Computed values

Within G0W0@ωB97X-D3(BJ)//ωB97X-D3(BJ), gaseous W(O)H2 (name: dihydridooxotungsten) (remark: not checked against measurements) is found to have a binding energy of the occupied level numbered 7 from the HOMO, degenerate sets counted once of 13.9 eV, a binding energy of the occupied level numbered 8 from the HOMO, degenerate sets counted once of 13.9 eV and a binding energy of the occupied level numbered 9 from the HOMO, degenerate sets counted once of 28.8 eV.
Within G0W0@ωB97X-D3(BJ)//ωB97X-D3(BJ), gaseous Al(OMe)2 (name: dimethoxoaluminium) (remark: not checked against measurements) is found to have a binding energy of the occupied level numbered 7 from the HOMO, degenerate sets counted once of 15.5 eV, a binding energy of the occupied level numbered 8 from the HOMO, degenerate sets counted once of 15.8 eV, a binding energy of the occupied level numbered 9 from the HOMO, degenerate sets counted once of 15.9 eV, a binding energy of the occupied level numbered 10 from the HOMO, degenerate sets counted once of 16.5 eV, a binding energy of the occupied level numbered 11 from the HOMO, degenerate sets counted once of 22.2 eV and a binding energy of the occupied level numbered 12 from the HOMO, degenerate sets counted once of 30.4 eV.
gaseous MoO2(OMe) (name: methoxodioxomolybdenum) was studied in G0W0@ωB97X-D3(BJ)//ωB97X-D3(BJ) (remark: not checked against measurements), where its binding energy of the occupied level numbered 7 from the HOMO, degenerate sets counted once equals 13.5 eV, its binding energy of the occupied level numbered 8 from the HOMO, degenerate sets counted once equals 14.1 eV, its binding energy of the occupied level numbered 9 from the HOMO, degenerate sets counted once equals 14.3 eV, its binding energy of the occupied level numbered 10 from the HOMO, degenerate sets counted once equals 16.4 eV, its binding energy of the occupied level numbered 11 from the HOMO, degenerate sets counted once equals 16.9 eV and its binding energy of the occupied level numbered 12 from the HOMO, degenerate sets counted once equals 23.0 eV.
gaseous YCl3(SMe2) (name: trichloro(dimethyl sulfide)yttrium) was studied in G0W0@ωB97X-D3(BJ)//ωB97X-D3(BJ) (remark: not checked against measurements), where its binding energy of the occupied level numbered 7 from the HOMO, degenerate sets counted once equals 14.2 eV, its binding energy of the occupied level numbered 8 from the HOMO, degenerate sets counted once equals 15.6 eV, its binding energy of the occupied level numbered 9 from the HOMO, degenerate sets counted once equals 16.0 eV, its binding energy of the occupied level numbered 10 from the HOMO, degenerate sets counted once equals 16.6 eV, its binding energy of the occupied level numbered 11 from the HOMO, degenerate sets counted once equals 21.0 eV and its binding energy of the occupied level numbered 12 from the HOMO, degenerate sets counted once equals 23.5 eV.
gaseous FeF2(CO)4 (name: tetracarbonyldifluoroiron) was studied in G0W0@ωB97X-D3(BJ)//ωB97X-D3(BJ) (remark: not checked against measurements; a ground state's spin is unsure), where its binding energy of the occupied level numbered 7 from the HOMO, degenerate sets counted once equals 12.5 eV, its binding energy of the occupied level numbered 8 from the HOMO, degenerate sets counted once equals 12.9 eV, its binding energy of the occupied level numbered 9 from the HOMO, degenerate sets counted once equals 13.0 eV, its binding energy of the occupied level numbered 10 from the HOMO, degenerate sets counted once equals 16.0 eV, its binding energy of the occupied level numbered 11 from the HOMO, degenerate sets counted once equals 16.2 eV and its binding energy of the occupied level numbered 12 from the HOMO, degenerate sets counted once equals 17.5 eV.
Within G0W0@ωB97X-D3(BJ)//ωB97X-D3(BJ), gaseous Si(nPr)(OMe) (name: methoxo(propyl)silicon) is found to have a binding energy of the occupied level numbered 7 from the HOMO, degenerate sets counted once of 13.1 eV, a binding energy of the occupied level numbered 8 from the HOMO, degenerate sets counted once of 14.0 eV, a binding energy of the occupied level numbered 9 from the HOMO, degenerate sets counted once of 15.1 eV, a binding energy of the occupied level numbered 10 from the HOMO, degenerate sets counted once of 15.2 eV, a binding energy of the occupied level numbered 11 from the HOMO, degenerate sets counted once of 15.9 eV and a binding energy of the occupied level numbered 12 from the HOMO, degenerate sets counted once of 17.3 eV.
gaseous Si(vinyl) (name: vinylsilicon) was studied in G0W0@ωB97X-D3(BJ)//ωB97X-D3(BJ) (remark: not checked against measurements), where its binding energy of the occupied level numbered 7 from the HOMO, degenerate sets counted once equals 15.0 eV, its binding energy of the occupied level numbered 8 from the HOMO, degenerate sets counted once equals 16.2 eV, its binding energy of the occupied level numbered 9 from the HOMO, degenerate sets counted once equals 19.4 eV and its binding energy of the occupied level numbered 10 from the HOMO, degenerate sets counted once equals 24.2 eV.
Within G0W0@ωB97X-D3(BJ)//ωB97X-D3(BJ), gaseous ReS3 (name: rhenium trisulfide) (remark: not checked against measurements) is found to have a binding energy of the occupied level numbered 7 from the HOMO, degenerate sets counted once of 12.1 eV, a binding energy of the occupied level numbered 8 from the HOMO, degenerate sets counted once of 12.8 eV, a binding energy of the occupied level numbered 9 from the HOMO, degenerate sets counted once of 13.0 eV, a binding energy of the occupied level numbered 10 from the HOMO, degenerate sets counted once of 21.2 eV and a binding energy of the occupied level numbered 11 from the HOMO, degenerate sets counted once of 21.9 eV.
Within G0W0@ωB97X-D3(BJ)//ωB97X-D3(BJ), gaseous AlCl2(OH2) (name: aquadichloroaluminium) (remark: not checked against measurements) is found to have a binding energy of the occupied level numbered 7 from the HOMO, degenerate sets counted once of 13.0 eV, a binding energy of the occupied level numbered 8 from the HOMO, degenerate sets counted once of 13.8 eV, a binding energy of the occupied level numbered 9 from the HOMO, degenerate sets counted once of 14.1 eV, a binding energy of the occupied level numbered 10 from the HOMO, degenerate sets counted once of 16.1 eV, a binding energy of the occupied level numbered 11 from the HOMO, degenerate sets counted once of 18.3 eV and a binding energy of the occupied level numbered 12 from the HOMO, degenerate sets counted once of 21.5 eV.
Within G0W0@ωB97X-D3(BJ)//ωB97X-D3(BJ), gaseous SiCl2(NCMe) (name: (acetonitrile)dichlorosilicon) is found to have a binding energy of the occupied level numbered 7 from the HOMO, degenerate sets counted once of 14.4 eV, a binding energy of the occupied level numbered 8 from the HOMO, degenerate sets counted once of 14.5 eV, a binding energy of the occupied level numbered 9 from the HOMO, degenerate sets counted once of 17.5 eV, a binding energy of the occupied level numbered 10 from the HOMO, degenerate sets counted once of 17.8 eV and a binding energy of the occupied level numbered 11 from the HOMO, degenerate sets counted once of 19.1 eV.
gaseous c-C4F6 (name: hexafluorocyclobutene) was studied in G0W0@ωB97X-D3(BJ)//ωB97X-D3(BJ), where its binding energy of the occupied level numbered 7 from the HOMO, degenerate sets counted once equals 16.8 eV, its binding energy of the occupied level numbered 8 from the HOMO, degenerate sets counted once equals 17.4 eV, its binding energy of the occupied level numbered 9 from the HOMO, degenerate sets counted once equals 17.8 eV, its binding energy of the occupied level numbered 10 from the HOMO, degenerate sets counted once equals 18.4 eV, its binding energy of the occupied level numbered 11 from the HOMO, degenerate sets counted once equals 19.4 eV and its binding energy of the occupied level numbered 12 from the HOMO, degenerate sets counted once equals 19.5 eV.
Within G0W0@ωB97X-D3(BJ)//ωB97X-D3(BJ), gaseous CClBr (name: bromochloromethylene) (remark: not checked against measurements) is found to have a binding energy of the occupied level numbered 7 from the HOMO, degenerate sets counted once of 25.3 eV and a binding energy of the occupied level numbered 8 from the HOMO, degenerate sets counted once of 28.0 eV.
gaseous BCl3(NH3) (name: amminetrichloroboron) was studied in G0W0@ωB97X-D3(BJ)//ωB97X-D3(BJ), where its binding energy of the occupied level numbered 7 from the HOMO, degenerate sets counted once equals 18.5 eV and its binding energy of the occupied level numbered 8 from the HOMO, degenerate sets counted once equals 19.9 eV.
Within G0W0@ωB97X-D3(BJ)//ωB97X-D3(BJ), gaseous Ir(NH3) (name: ammineiridium) (remark: not checked against measurements) is found to have a binding energy of the occupied level numbered 7 from the HOMO, degenerate sets counted once of 7.8 eV, a binding energy of the occupied level numbered 8 from the HOMO, degenerate sets counted once of 14.4 eV, a binding energy of the occupied level numbered 9 from the HOMO, degenerate sets counted once of 18.4 eV and a binding energy of the occupied level numbered 10 from the HOMO, degenerate sets counted once of 29.5 eV.
Within G0W0@ωB97X-D3(BJ)//ωB97X-D3(BJ), gaseous Cr(CO)4(PH3) (name: tetracarbonyl(phosphine)chromium) (remark: not checked against measurements) is found to have a binding energy of the occupied level numbered 7 from the HOMO, degenerate sets counted once of 14.5 eV, a binding energy of the occupied level numbered 8 from the HOMO, degenerate sets counted once of 14.8 eV, a binding energy of the occupied level numbered 9 from the HOMO, degenerate sets counted once of 15.4 eV, a binding energy of the occupied level numbered 10 from the HOMO, degenerate sets counted once of 15.7 eV, a binding energy of the occupied level numbered 11 from the HOMO, degenerate sets counted once of 16.0 eV and a binding energy of the occupied level numbered 12 from the HOMO, degenerate sets counted once of 18.1 eV.
Within G0W0@ωB97X-D3(BJ)//ωB97X-D3(BJ), gaseous Rh(SiH3)(CO) (name: carbonyl(silyl)rhodium) (remark: not checked against measurements) is found to have a binding energy of the occupied level numbered 7 from the HOMO, degenerate sets counted once of 12.5 eV, a binding energy of the occupied level numbered 8 from the HOMO, degenerate sets counted once of 15.5 eV, a binding energy of the occupied level numbered 9 from the HOMO, degenerate sets counted once of 15.6 eV, a binding energy of the occupied level numbered 10 from the HOMO, degenerate sets counted once of 17.6 eV, a binding energy of the occupied level numbered 11 from the HOMO, degenerate sets counted once of 18.7 eV and a binding energy of the occupied level numbered 12 from the HOMO, degenerate sets counted once of 34.3 eV.
gaseous WCl6 (name: tungsten hexachloride) was studied in G0W0@ωB97X-D3(BJ)//ωB97X-D3(BJ) (remark: not checked against measurements), where its binding energy of the occupied level numbered 7 from the HOMO, degenerate sets counted once equals 25.3 eV and its binding energy of the occupied level numbered 8 from the HOMO, degenerate sets counted once equals 26.2 eV.
Within G0W0@ωB97X-D3(BJ)//ωB97X-D3(BJ), gaseous AsOI (name: iodooxoarsenic) (remark: not checked against measurements) is found to have a binding energy of the occupied level numbered 7 from the HOMO, degenerate sets counted once of 21.9 eV and a binding energy of the occupied level numbered 8 from the HOMO, degenerate sets counted once of 29.9 eV.
gaseous GeCp(OH) (name: (cyclopentadienyl)(hydroxo)germanium) was studied in G0W0@ωB97X-D3(BJ)//ωB97X-D3(BJ), where its binding energy of the occupied level numbered 7 from the HOMO, degenerate sets counted once equals 13.6 eV, its binding energy of the occupied level numbered 8 from the HOMO, degenerate sets counted once equals 14.7 eV, its binding energy of the occupied level numbered 9 from the HOMO, degenerate sets counted once equals 17.3 eV and its binding energy of the occupied level numbered 10 from the HOMO, degenerate sets counted once equals 18.0 eV.
Within G0W0@ωB97X-D3(BJ)//ωB97X-D3(BJ), gaseous LuI2 (name: lutetium diiodide) (remark: not checked against measurements) is found to have a binding energy of the occupied level numbered 7 from the HOMO, degenerate sets counted once of 17.5 eV, a binding energy of the occupied level numbered 8 from the HOMO, degenerate sets counted once of 20.4 eV, a binding energy of the occupied level numbered 9 from the HOMO, degenerate sets counted once of 20.6 eV, a binding energy of the occupied level numbered 10 from the HOMO, degenerate sets counted once of 37.1 eV and a binding energy of the occupied level numbered 11 from the HOMO, degenerate sets counted once of 37.5 eV.
Within G0W0@ωB97X-D3(BJ)//ωB97X-D3(BJ), gaseous GeMe(NMe2) (name: (dimethylamido)(methyl)germanium) is found to have a binding energy of the occupied level numbered 7 from the HOMO, degenerate sets counted once of 15.3 eV, a binding energy of the occupied level numbered 8 from the HOMO, degenerate sets counted once of 15.6 eV and a binding energy of the occupied level numbered 9 from the HOMO, degenerate sets counted once of 16.8 eV.
Within G0W0@ωB97X-D3(BJ)//ωB97X-D3(BJ), gaseous Ga(allyl)2 (name: bis(allyl)gallium) (remark: not checked against measurements) is found to have a binding energy of the occupied level numbered 7 from the HOMO, degenerate sets counted once of 11.4 eV, a binding energy of the occupied level numbered 8 from the HOMO, degenerate sets counted once of 12.5 eV, a binding energy of the occupied level numbered 9 from the HOMO, degenerate sets counted once of 13.2 eV, a binding energy of the occupied level numbered 10 from the HOMO, degenerate sets counted once of 13.7 eV, a binding energy of the occupied level numbered 11 from the HOMO, degenerate sets counted once of 14.4 eV and a binding energy of the occupied level numbered 12 from the HOMO, degenerate sets counted once of 14.5 eV.
gaseous SiMe3(NH2) (name: aminotrimethylsilane) was studied in G0W0@ωB97X-D3(BJ)//ωB97X-D3(BJ), where its binding energy of the occupied level numbered 7 from the HOMO, degenerate sets counted once equals 14.3 eV, its binding energy of the occupied level numbered 8 from the HOMO, degenerate sets counted once equals 14.6 eV, its binding energy of the occupied level numbered 9 from the HOMO, degenerate sets counted once equals 16.5 eV and its binding energy of the occupied level numbered 10 from the HOMO, degenerate sets counted once equals 16.5 eV.
gaseous HfF3(NMe2) (name: (dimethylamido)trifluorohafnium) was studied in G0W0@ωB97X-D3(BJ)//ωB97X-D3(BJ) (remark: not checked against measurements), where its binding energy of the occupied level numbered 7 from the HOMO, degenerate sets counted once equals 15.7 eV, its binding energy of the occupied level numbered 8 from the HOMO, degenerate sets counted once equals 15.9 eV, its binding energy of the occupied level numbered 9 from the HOMO, degenerate sets counted once equals 16.1 eV, its binding energy of the occupied level numbered 10 from the HOMO, degenerate sets counted once equals 16.5 eV, its binding energy of the occupied level numbered 11 from the HOMO, degenerate sets counted once equals 20.6 eV and its binding energy of the occupied level numbered 12 from the HOMO, degenerate sets counted once equals 23.6 eV.